First-principles data

- Ga6Pd7Mg4 in Im-3m, No. 229: r2SCAN real part of the dielectric function at 633 nm -15, imaginary part of the relative permittivity at 633 nm 16
- Y4SiSbTe2 in P2/m: r²SCAN+rVV10 formation energy -1.44 eV/atom
- Co2Sr2O5 in Ima2, No. 46: r²SCAN+U magnetization 0.16 T, spin polarization P at the Fermi energy 77 %
- Er2RhSi3 in P63/mmc: r2SCAN free-carrier plasma frequency 2.81 eV, root-mean-square Fermi velocity 4.87 ×10⁵ m/s, ρλ 32.6 ×10⁻¹⁶ Ω m², minimum plasma frequency 2.80 eV, maximum Drude plasma frequency 2.84 eV, ρλ along the most favorable axis 29.1 ×10⁻¹⁶ Ω m²
- Ag2PbNpCl8 in P-1: r²SCAN+U electric field gradient V_zz at Ag -7.63 ×10²¹ V/m², Ag-site field-gradient asymmetry parameter 0.71, electric field gradient V_zz at Pb -21.9 ×10²¹ V/m², Pb-site field-gradient asymmetry parameter 0.72
- ordered MgPdIn0.5Ga0.5 in Pmc2_1, No. 26: r2SCAN interband part of Im ε(ω) at a photon energy of 3 eV 11, interband part of Im ε(ω) at a photon energy of 5 eV 5.1
- NdCeTl2S4 in P2/m, No. 10: r²SCAN+rVV10 minimum Nd–S interatomic distance 2.85 angstrom, minimum Ce–S interatomic distance 2.86 angstrom, minimum Tl–S interatomic distance 3.23 angstrom
- SnAlKS4 in I-4, No. 82: r²SCAN+rVV10 computed direct band gap 3.39 eV, computed band gap with SOC 3.35 eV